Computed values

1. Ba$_{6}$SrZrB$_{6}$O$_{18}$ (R-3, No. 148): DFT (r2SCAN) Ba 5p electron count per atom (filled states) 5.9, barycentre of the filled part of the Ba 5p band referenced to the valence band edge E$_{v}$ -10.51 eV, Zr 4d electron count per atom (filled states) 1.8, barycentre of the filled part of the Zr 4d band referenced to the valence band edge E$_{v}$ -3.99 eV, B 2p electron count per atom (filled states) 1.1, barycentre of the filled part of the B 2p band referenced to the valence band edge E$_{v}$ -3.90 eV
2. dichromium carbide (R-3m, No. 166): DFT (r2SCAN) Cr 3d electron count per atom (filled states) 4.9, barycentre of the filled part of the Cr 3d band referenced to the valence band edge E$_{v}$ -2.49 eV, C 2p electron count per atom (filled states) 3.4, barycentre of the filled part of the C 2p band referenced to the valence band edge E$_{v}$ -4.57 eV
3. ThTlCsBr$_{6}$ (P-31c, No. 163): r²SCAN+rVV10 Cs 5p electron count per atom (filled states) 6.0, barycentre of the filled part of the Cs 5p band referenced to the valence band edge E$_{v}$ -6.67 eV, Tl 6s electron count per atom (filled states) 2.0, barycentre of the filled part of the Tl 6s band referenced to the valence band edge E$_{v}$ -3.26 eV, Tl 6p electron count per atom (filled states) 0.7, Th 6d electron count per atom (filled states) 2.1
4. GaMn$_{5}$V$_{6}$ (Immm, No. 71): DFT (r2SCAN) V 3d electron count per atom (filled states) 3.9, band center ε_3d − E$_{F}$ of occupied V states -1.85 eV, Mn 3d electron count per atom (filled states) 5.8, band center ε_3d − E$_{F}$ of occupied Mn states -2.45 eV, Ga 4s electron count per atom (filled states) 1.3, band center ε_4s − E$_{F}$ of occupied Ga states -7.20 eV
5. Pd$_{4}$Ba$_{2}$Si$_{3}$ (Cmce, No. 64): DFT (r2SCAN) Ba 5p electron count per atom (filled states) 5.9, band center ε_5p − E$_{F}$ of occupied Ba states -13.54 eV, Pd 4d electron count per atom (filled states) 9.4, band center ε_4d − E$_{F}$ of occupied Pd states -3.47 eV, Si 3p electron count per atom (filled states) 3.1, band center ε_3p − E$_{F}$ of occupied Si states -3.10 eV
6. Y3Ga2Al3 (Cmcm): DFT (r2SCAN) Al 3p electron count per atom (filled states) 2.2, band center ε_3p − E$_{F}$ of occupied Al states -2.71 eV
7. Sn$_{2}$CuRhLa (P2$_{1}$/m, No. 11): DFT (r2SCAN) Cu 3d electron count per atom (filled states) 9.7, band center ε_3d − E$_{F}$ of occupied Cu states -3.13 eV, Sn 5s electron count per atom (filled states) 1.4, band center ε_5s − E$_{F}$ of occupied Sn states -7.71 eV, Sn 5p electron count per atom (filled states) 2.8, band center ε_5p − E$_{F}$ of occupied Sn states -2.81 eV
8. Ca$_{3}$Sr$_{2}$Ge$_{4}$ (P2$_{1}$/c, No. 14): DFT (r2SCAN) Ge 4s electron count per atom (filled states) 1.6, band center ε_4s − E$_{F}$ of occupied Ge states -7.75 eV, Ge 4p electron count per atom (filled states) 3.8, band center ε_4p − E$_{F}$ of occupied Ge states -1.48 eV
9. PtRh$_{2}$Fe (P4/mmm, No. 123): DFT (r2SCAN) Fe 3d electron count per atom (filled states) 6.4, band center ε_3d − E$_{F}$ of occupied Fe states -3.71 eV, Rh 4d electron count per atom (filled states) 8.3, band center ε_4d − E$_{F}$ of occupied Rh states -2.73 eV, Pt 5d electron count per atom (filled states) 8.9, band center ε_5d − E$_{F}$ of occupied Pt states -3.87 eV
10. Zn$_{2}$PdNb (P4/mmm, No. 123): DFT (r2SCAN) Nb 4d electron count per atom (filled states) 4.8, band center ε_4d − E$_{F}$ of occupied Nb states -1.89 eV, Pd 4d electron count per atom (filled states) 9.5, band center ε_4d − E$_{F}$ of occupied Pd states -3.19 eV, Zn 3d electron count per atom (filled states) 9.9, band center ε_3d − E$_{F}$ of occupied Zn states -7.28 eV
11. YbNa$_{4}$Si$_{2}$Te$_{6}$ (C2, No. 5): r²SCAN+rVV10 Te 5p electron count per atom (filled states) 4.7, barycentre of the filled part of the Te 5p band referenced to the valence band edge E$_{v}$ -3.34 eV
12. Rb2GaPuCl6 (P21/c): r²SCAN+U Rb 4p electron count per atom (filled states) 6.0, barycentre of the filled part of the Rb 4p band referenced to the valence band edge E$_{v}$ -10.14 eV, Ga 4s electron count per atom (filled states) 1.9, barycentre of the filled part of the Ga 4s band referenced to the valence band edge E$_{v}$ -2.96 eV, Ga 4p electron count per atom (filled states) 0.8, Pu 6d electron count per atom (filled states) 1.8
13. Sn$_{3}$Tl$_{2}$Te$_{4}$ (C2/m, No. 12): r²SCAN+rVV10 Te 5s electron count per atom (filled states) 1.8, band center ε_5s − E$_{F}$ of occupied Te states -11.43 eV, Te 5p electron count per atom (filled states) 4.3, band center ε_5p − E$_{F}$ of occupied Te states -2.87 eV
14. Zn$_{2}$CuSr$_{3}$ (Pnma, No. 62): DFT (r2SCAN) Cu 3d electron count per atom (filled states) 9.9, band center ε_3d − E$_{F}$ of occupied Cu states -3.03 eV, Zn 3d electron count per atom (filled states) 10, band center ε_3d − E$_{F}$ of occupied Zn states -7.36 eV
15. Pd$_{5}$LaCaSb$_{2}$ (P4/mmm, No. 123): DFT (r2SCAN) La 5d electron count per atom (filled states) 2.0, band center ε_5d − E$_{F}$ of occupied La states -2.62 eV, La 4f electron count per atom (filled states) 0.2, band center ε_4f − E$_{F}$ of occupied La states -2.10 eV, Pd 4d electron count per atom (filled states) 9.5, band center ε_4d − E$_{F}$ of occupied Pd states -3.00 eV
16. TaTi$_{2}$C$_{3}$ (Pnma, No. 62): DFT (r2SCAN) Ti 3d electron count per atom (filled states) 2.7, band center ε_3d − E$_{F}$ of occupied Ti states -3.69 eV, Ta 5d electron count per atom (filled states) 3.7, C 2p electron count per atom (filled states) 3.4, band center ε_2p − E$_{F}$ of occupied C states -3.92 eV
17. SnIrU (P-62m, No. 189): DFT (r2SCAN) Sn 5s electron count per atom (filled states) 1.2, band center ε_5s − E$_{F}$ of occupied Sn states -8.11 eV, Sn 5p electron count per atom (filled states) 2.5, band center ε_5p − E$_{F}$ of occupied Sn states -3.40 eV
18. Co$_{2}$Fe$_{5}$ (C2/m, No. 12): DFT (r2SCAN) Fe 3d electron count per atom (filled states) 6.8, band center ε_3d − E$_{F}$ of occupied Fe states -2.59 eV, Co 3d electron count per atom (filled states) 7.7, band center ε_3d − E$_{F}$ of occupied Co states -2.82 eV
19. Al$_{4}$Ca$_{9}$ (I4/m, No. 87): DFT (r2SCAN) Al 3p electron count per atom (filled states) 3.5, band center ε_3p − E$_{F}$ of occupied Al states -0.98 eV
20. Rh$_{12}$Ca$_{2}$Si$_{7}$ (P-6, No. 174): DFT (r2SCAN) Rh 4d electron count per atom (filled states) 8.4, band center ε_4d − E$_{F}$ of occupied Rh states -2.90 eV, Si 3p electron count per atom (filled states) 2.7, band center ε_3p − E$_{F}$ of occupied Si states -4.12 eV
21. CuZrSnS4 (Imma): DFT (r2SCAN) Cu 3d electron count per atom (filled states) 9.7, band center ε_3d − E$_{F}$ of occupied Cu states -2.18 eV, Zr 4d electron count per atom (filled states) 2.6, Sn 5s electron count per atom (filled states) 1.5, band center ε_5s − E$_{F}$ of occupied Sn states -6.89 eV, Sn 5p electron count per atom (filled states) 1.8
22. GdSbAt$_{6}$ (C2, No. 5): r²SCAN+rVV10 Gd 5d electron count per atom (filled states) 1.8, barycentre of the filled part of the Gd 5d band referenced to the valence band edge E$_{v}$ -2.29 eV, Gd 4f electron count per atom (filled states) 7.1, barycentre of the filled part of the Gd 4f band referenced to the valence band edge E$_{v}$ -5.07 eV, Sb 5s electron count per atom (filled states) 2.0, barycentre of the filled part of the Sb 5s band referenced to the valence band edge E$_{v}$ -8.31 eV
23. hexagonal close-packed aluminum: DFT (r2SCAN) Al 3p electron count per atom (filled states) 2.0, band center ε_3p − E$_{F}$ of occupied Al states -4.56 eV
24. AlBa$_{4}$SbO$_{8}$ (Cmmm, No. 65): DFT (r2SCAN) Ba 5p electron count per atom (filled states) 5.9, barycentre of the filled part of the Ba 5p band referenced to the valence band edge E$_{v}$ -10.82 eV, Al 3p electron count per atom (filled states) 0.7, barycentre of the filled part of the Al 3p band referenced to the valence band edge E$_{v}$ -3.71 eV, Sb 5s electron count per atom (filled states) 0.7, barycentre of the filled part of the Sb 5s band referenced to the valence band edge E$_{v}$ -8.19 eV
25. Fe$_{3}$Ca$_{2}$B$_{5}$ (C2, No. 5): DFT (r2SCAN) Fe 3d electron count per atom (filled states) 6.9, band center ε_3d − E$_{F}$ of occupied Fe states -2.36 eV, B 2p electron count per atom (filled states) 2.7, band center ε_2p − E$_{F}$ of occupied B states -3.85 eV
26. C$_{5}$H$_{18}$Cl$_{3}$N$_{5}$O$_{3}$RuS (P2$_{1}$, No. 4): r²SCAN+rVV10 Cl 3p electron count per atom (filled states) 5.5, barycentre of the filled part of the Cl 3p band referenced to the valence band edge E$_{v}$ -2.18 eV
27. In$_{3}$Hf$_{2}$Sc$_{3}$ (Immm, No. 71): DFT (r2SCAN) Sc 3d electron count per atom (filled states) 1.8, band center ε_3d − E$_{F}$ of occupied Sc states -1.41 eV, Hf 5d electron count per atom (filled states) 3.0, band center ε_5d − E$_{F}$ of occupied Hf states -1.44 eV, In 5s electron count per atom (filled states) 1.2, band center ε_5s − E$_{F}$ of occupied In states -6.00 eV
28. Ga$_{12}$Ni$_{6}$Sr (R-3m, No. 166): DFT (r2SCAN) Ni 3d electron count per atom (filled states) 8.9, band center ε_3d − E$_{F}$ of occupied Ni states -2.37 eV, Ga 4s electron count per atom (filled states) 1.1, band center ε_4s − E$_{F}$ of occupied Ga states -6.78 eV, Ga 4p electron count per atom (filled states) 2.2, band center ε_4p − E$_{F}$ of occupied Ga states -4.06 eV
29. C$_{16}$H$_{26}$N$_{2}$O$_{7}$ (P1, No. 1): r²SCAN+rVV10 C 2p electron count per atom (filled states) 2.7, barycentre of the filled part of the C 2p band referenced to the valence band edge E$_{v}$ -4.57 eV, H 1s electron count per atom (filled states) 0.6, barycentre of the filled part of the H 1s band referenced to the valence band edge E$_{v}$ -5.12 eV, O 2p electron count per atom (filled states) 4.8, barycentre of the filled part of the O 2p band referenced to the valence band edge E$_{v}$ -3.33 eV
30. AlEuNaH$_{6}$ (F-43m, No. 216): DFT (r2SCAN) H 1s electron count per atom (filled states) 1.2, barycentre of the filled part of the H 1s band referenced to the valence band edge E$_{v}$ -5.01 eV
31. antiperovskite Ti3InC (Pm-3m): DFT (r2SCAN) C 2p electron count per atom (filled states) 3.4, band center ε_2p − E$_{F}$ of occupied C states -3.81 eV
32. Al$_{7}$Y$_{12}$As (I4/mcm, No. 140): DFT (r2SCAN) Y 4d electron count per atom (filled states) 2.0, band center ε_4d − E$_{F}$ of occupied Y states -1.56 eV, Al 3p electron count per atom (filled states) 2.5, band center ε_3p − E$_{F}$ of occupied Al states -1.47 eV, As 4s electron count per atom (filled states) 1.5, band center ε_4s − E$_{F}$ of occupied As states -11.26 eV